Computed values

A Mg-for-Al substitution in rhombohedral LAO (total spin moment of 2 μB in the +1 charge state and 1 μB in the 0 charge state) was studied in HISS (remark: from an extrapolated curve; such values missed their lab check), where its relaxation energy (charge +1, from the geometry of charge 0) equals 1.09 eV and its Huang Rhys factor (charge +1, from the geometry of charge 0) equals 30.

La on Hf's site next to interstitial Cu in monoclinic HfO2 (P21/c) (net spin 0 μB at charge 0 and 1 μB at charge -1, in a metastable form at charge 0) was studied in HISS (remark: one charge is never the lowest (negative U); from an extrapolated curve; such values missed their lab check), where its relaxation energy (charge -1, from the geometry of charge 0) equals 1.14 eV and its Huang Rhys factor (charge -1, from the geometry of charge 0) equals 32.

A complex of a Si vacancy and an O interstitial in 4H-silicon carbide (P6<sub>3</sub>mc) (h configuration on the Si sublattice, M(q = +1) = 1 μ_B, M(q = 0) = 0 μ_B) was studied in HSE06 (remark: the same atoms are lower as another defect; the spin is unsure; may be a broken-symmetry spin state; such values missed their lab check), where its relaxation energy (charge +1, from the geometry of charge 0) equals 0.52 eV, its Huang Rhys factor (charge +1, from the geometry of charge 0) equals 9.3, its effective phonon energy (charge +1, along the +1/0 configuration coordinate) equals 50 meV, its relaxation energy (charge 0, from the geometry of charge +1) equals 1.03 eV, its Huang Rhys factor (charge 0, from the geometry of charge +1) equals 23 and its effective phonon energy (charge 0, along the +1/0 configuration coordinate) equals 42 meV.

A complex of a Be-for-Ga substitution and a N vacancy in wurtzite gallium(III) nitride (total spin moment of 0 μB in the +2 charge state and 1 μB in the +1 charge state) was studied in HSE06 (remark: one charge is never the lowest (negative U); such values missed their lab check), where its relaxation energy (charge +2, from the geometry of charge +1) equals 0.96 eV, its Huang Rhys factor (charge +2, from the geometry of charge +1) equals 43, its effective phonon energy (charge +2, along the +2/+1 configuration coordinate) equals 20 meV, its relaxation energy (charge +1, from the geometry of charge +2) equals 1.04 eV, its Huang Rhys factor (charge +1, from the geometry of charge +2) equals 42 and its effective phonon energy (charge +1, along the +2/+1 configuration coordinate) equals 22 meV.

Within DD-r²SCAN, a vacancy of Ge next to a vacancy of Ge in zinc-blende SiGe (F-43m) (an ordered alloy, net spin 1 μB at charge -1 and 0 μB at charge -2) (remark: the same atoms are lower as another defect; such values missed their lab check) is found to have a relaxation energy (charge -1, from the geometry of charge -2) of 0.12 eV, a Huang Rhys factor (charge -1, from the geometry of charge -2) of 9.2, an effective phonon energy (charge -1, along the -1/-2 configuration coordinate) of 13 meV, a relaxation energy (charge -2, from the geometry of charge -1) of 0.24 eV, a Huang Rhys factor (charge -2, from the geometry of charge -1) of 15 and an effective phonon energy (charge -2, along the -1/-2 configuration coordinate) of 16 meV.

A Sr-for-Zr substitution in monoclinic zirconium dioxide (spin-polarized, total moment 0 μB at charge state 0 and 1 μB at charge state -1, not the lowest-energy structure but a metastable one at charge state 0) was studied in HISS (remark: one charge is never the lowest (negative U); from an extrapolated curve; such values missed their lab check), where its relaxation energy (charge 0, from the geometry of charge -1) equals 3.13 eV and its Huang Rhys factor (charge 0, from the geometry of charge -1) equals 52.

Within HSE06, Pd on Ga's site in zinc-blende GaP (F-43m) (net spin 2 μB at charge -1 and 1 μB at charge -2) (remark: the spin is unsure; such values missed their lab check) is found to have a relaxation energy (charge -1, from the geometry of charge -2) of 0.18 eV, a Huang Rhys factor (charge -1, from the geometry of charge -2) of 11, an effective phonon energy (charge -1, along the -1/-2 configuration coordinate) of 15 meV, a relaxation energy (charge -2, from the geometry of charge -1) of 0.17 eV, a Huang Rhys factor (charge -2, from the geometry of charge -1) of 10 and an effective phonon energy (charge -2, along the -1/-2 configuration coordinate) of 15 meV.

A Cu-for-In substitution in zinc blende indium(III) phosphide (total spin moment of 2 μB in the 0 charge state and 1 μB in the -1 charge state) was studied in HSE06 (remark: from an extrapolated curve; such values missed their lab check), where its relaxation energy (charge 0, from the geometry of charge -1) equals 0.09 eV and its Huang Rhys factor (charge 0, from the geometry of charge -1) equals 6.0.

A S-for-O substitution in ordered Hf<sub>0.5</sub>Zr<sub>0.5</sub>O<sub>2</sub> (Pc) (O site, CN = 2 Hf + 2 Zr, ⟨d⟩ = 2.19 Å, M = 0 μB (q = +6) and 1 μB (q = +5)) was studied in r²SCAN (remark: it has rearranged away from the named sites; one charge is never the lowest (negative U); an unsure charge correction; a lower structure may be missing; such values missed their lab check), where its relaxation energy (charge +6, from the geometry of charge +5) equals 2.19 eV, its Huang Rhys factor (charge +6, from the geometry of charge +5) equals 38, its effective phonon energy (charge +6, along the +6/+5 configuration coordinate) equals 55 meV, its relaxation energy (charge +5, from the geometry of charge +6) equals 1.47 eV, its Huang Rhys factor (charge +5, from the geometry of charge +6) equals 45 and its effective phonon energy (charge +5, along the +6/+5 configuration coordinate) equals 28 meV.

A complex of a C-for-O substitution and an O vacancy in α-aluminum oxide (total spin moment of 0 μB in the 0 charge state and 1 μB in the -1 charge state) was studied in r²SCAN (remark: a lower electronic state was found; such values missed their lab check), where its relaxation energy (charge 0, from the geometry of charge -1) equals 1.31 eV, its Huang Rhys factor (charge 0, from the geometry of charge -1) equals 24, its effective phonon energy (charge 0, along the 0/-1 configuration coordinate) equals 46 meV, its relaxation energy (charge -1, from the geometry of charge 0) equals 1.41 eV, its Huang Rhys factor (charge -1, from the geometry of charge 0) equals 26 and its effective phonon energy (charge -1, along the 0/-1 configuration coordinate) equals 45 meV.

A complex of a C-for-O substitution and a H interstitial in cubic indium(III) oxide (total spin moment of 1 μB in the +2 charge state and 0 μB in the +1 charge state) was studied in HSE06 (remark: it has rearranged away from the named sites; one charge is never the lowest (negative U); a lower electronic state was found; such values missed their lab check), where its relaxation energy (charge +2, from the geometry of charge +1) equals 0.99 eV, its Huang Rhys factor (charge +2, from the geometry of charge +1) equals 29, its effective phonon energy (charge +2, along the +2/+1 configuration coordinate) equals 30 meV, its relaxation energy (charge +1, from the geometry of charge +2) equals 0.97 eV, its Huang Rhys factor (charge +1, from the geometry of charge +2) equals 27 and its effective phonon energy (charge +1, along the +2/+1 configuration coordinate) equals 32 meV.

An Al-for-Ge substitution in quartz-type germania (spin-polarized, total moment 2 μB at charge state +1 and 1 μB at charge state 0, not the lowest-energy structure but a metastable one at charge state 0) was studied in r²SCAN (remark: one charge would lose its carrier to a band; from an extrapolated curve; such values missed their lab check), where its relaxation energy (charge +1, from the geometry of charge 0) equals 0.39 eV and its Huang Rhys factor (charge +1, from the geometry of charge 0) equals 8.6.

A N interstitial in zinc blende gallium(III) arsenide (F-43m) (total spin moment of 1 μB in the 0 charge state and 0 μB in the -1 charge state) was studied in HISS (remark: such values missed their lab check), where its relaxation energy (charge 0, from the geometry of charge -1) equals 0.43 eV, its Huang Rhys factor (charge 0, from the geometry of charge -1) equals 40, its effective phonon energy (charge 0, along the 0/-1 configuration coordinate) equals 11 meV, its relaxation energy (charge -1, from the geometry of charge 0) equals 0.45 eV, its Huang Rhys factor (charge -1, from the geometry of charge 0) equals 25 and its effective phonon energy (charge -1, along the 0/-1 configuration coordinate) equals 17 meV.

N on C's site in C (Fd-3m) (net spin 1 μB at charge 0 and 0 μB at charge -1) was studied in HISS (remark: such values missed their lab check), where its relaxation energy (charge 0, from the geometry of charge -1) equals 0.35 eV, its Huang Rhys factor (charge 0, from the geometry of charge -1) equals 3.8, its effective phonon energy (charge 0, along the 0/-1 configuration coordinate) equals 91 meV, its relaxation energy (charge -1, from the geometry of charge 0) equals 0.38 eV, its Huang Rhys factor (charge -1, from the geometry of charge 0) equals 4.1 and its effective phonon energy (charge -1, along the 0/-1 configuration coordinate) equals 91 meV.

A Bi-for-Sn substitution in cassiterite (stannic oxide) (total spin moment of 1 μB in the 0 charge state and 0 μB in the -1 charge state) was studied in r²SCAN (remark: such values missed their lab check), where its relaxation energy (charge 0, from the geometry of charge -1) equals 0.66 eV, its Huang Rhys factor (charge 0, from the geometry of charge -1) equals 12, its effective phonon energy (charge 0, along the 0/-1 configuration coordinate) equals 47 meV, its relaxation energy (charge -1, from the geometry of charge 0) equals 0.58 eV, its Huang Rhys factor (charge -1, from the geometry of charge 0) equals 10 and its effective phonon energy (charge -1, along the 0/-1 configuration coordinate) equals 45 meV.

Within HSE06, a W-for-Al substitution in w-aluminum nitride (total spin moment of 0 μB in the +3 charge state and 1 μB in the +2 charge state) (remark: such values missed their lab check) is found to have a relaxation energy (charge +3, from the geometry of charge +2) of 0.82 eV, a Huang Rhys factor (charge +3, from the geometry of charge +2) of 14, an effective phonon energy (charge +3, along the +3/+2 configuration coordinate) of 50 meV, a relaxation energy (charge +2, from the geometry of charge +3) of 0.80 eV, a Huang Rhys factor (charge +2, from the geometry of charge +3) of 14 and an effective phonon energy (charge +2, along the +3/+2 configuration coordinate) of 48 meV.

In on Si's site next to Se on Si's site in diamond cubic Si (Fd-3m) (net spin 0 μB at charge +1 and 1 μB at charge 0) was studied in r²SCAN (remark: such values missed their lab check), where its relaxation energy (charge +1, from the geometry of charge 0) equals 0.04 eV, its Huang Rhys factor (charge +1, from the geometry of charge 0) equals 2.8, its effective phonon energy (charge +1, along the +1/0 configuration coordinate) equals 16 meV, its relaxation energy (charge 0, from the geometry of charge +1) equals 0.04 eV, its Huang Rhys factor (charge 0, from the geometry of charge +1) equals 2.6 and its effective phonon energy (charge 0, along the +1/0 configuration coordinate) equals 15 meV.

A C-for-La substitution in hexagonal lanthana (P-3m1) (spin-polarized, total moment 3 μB at charge state +4 and 2 μB at charge state +3, not the lowest-energy structure but a metastable one at charge state +3) was studied in r²SCAN (remark: it has rearranged away from the named sites; the same atoms are lower as another defect; the spin is unsure; one charge would lose its carrier to a band; from an extrapolated curve; such values missed their lab check), where its relaxation energy (charge +4, from the geometry of charge +3) equals 0.48 eV and its Huang Rhys factor (charge +4, from the geometry of charge +3) equals 16.

A complex of an O interstitial and an O interstitial in β-silicon nitride (P6<sub>3</sub>/m) (spin-polarized, total moment 0 μB at charge state 0 and 1 μB at charge state -1, not the lowest-energy structure but a metastable one at charge state 0) was studied in r²SCAN (remark: from an extrapolated curve; such values missed their lab check), where its relaxation energy (charge 0, from the geometry of charge -1) equals 0.98 eV and its Huang Rhys factor (charge 0, from the geometry of charge -1) equals 19.

Within HSE06, a complex of a Ge-for-Si substitution and an O vacancy in quartz (silicon dioxide) (P3<sub>2</sub>21) (spin-polarized, total moment 1 μB at charge state +1 and 0 μB at charge state 0, not the lowest-energy structure but a metastable one at charge state 0) (remark: one charge is never the lowest (negative U); such values missed their lab check) is found to have a relaxation energy (charge +1, from the geometry of charge 0) of 1.43 eV, a Huang Rhys factor (charge +1, from the geometry of charge 0) of 42, an effective phonon energy (charge +1, along the +1/0 configuration coordinate) of 28 meV, a relaxation energy (charge 0, from the geometry of charge +1) of 1.56 eV, a Huang Rhys factor (charge 0, from the geometry of charge +1) of 43 and an effective phonon energy (charge 0, along the +1/0 configuration coordinate) of 30 meV.

Sr on Ga's site in β-Ga2O3 (C2/m) (on the Ga site with 6 O neighbours at a mean 2.00 Å, net spin 1 μB at charge +2 and 2 μB at charge +1) was studied in HISS (remark: the same atoms are lower as another defect; the spin is unsure; may be a broken-symmetry spin state; such values missed their lab check), where its relaxation energy (charge +2, from the geometry of charge +1) equals 1.23 eV, its Huang Rhys factor (charge +2, from the geometry of charge +1) equals 32, its effective phonon energy (charge +2, along the +2/+1 configuration coordinate) equals 33 meV, its relaxation energy (charge +1, from the geometry of charge +2) equals 1.45 eV, its Huang Rhys factor (charge +1, from the geometry of charge +2) equals 33 and its effective phonon energy (charge +1, along the +2/+1 configuration coordinate) equals 39 meV.

Within r²SCAN, Ru on Cd's site in zinc-blende CdTe (F-43m) (net spin 3 μB at charge +1 and 4 μB at charge 0, in a metastable form at charge +1) (remark: a lower electronic state was found; from an extrapolated curve; such values missed their lab check) is found to have a relaxation energy (charge +1, from the geometry of charge 0) of 0.17 eV and a Huang Rhys factor (charge +1, from the geometry of charge 0) of 23.

A P-for-Se substitution in zinc blende ZnSe (F-43m) (total spin moment of 0 μB in the +1 charge state and 1 μB in the 0 charge state) was studied in r²SCAN (remark: one charge would lose its carrier to a band; such values missed their lab check), where its relaxation energy (charge 0, from the geometry of charge +1) equals 2.68 eV.

Antisite Si on the Hf sublattice in hafnon (hafnium orthosilicate) (total spin moment of 0 μB in the 0 charge state and 1 μB in the -1 charge state) was studied in r²SCAN (remark: such values missed their lab check), where its relaxation energy (charge 0, from the geometry of charge -1) equals 2.11 eV, its Huang Rhys factor (charge 0, from the geometry of charge -1) equals 55, its effective phonon energy (charge 0, along the 0/-1 configuration coordinate) equals 35 meV, its effective phonon energy (charge -1, along the 0/-1 configuration coordinate) equals 23 meV and its emission width at 0 K (hole capture at charge -1) equals 0.49 eV.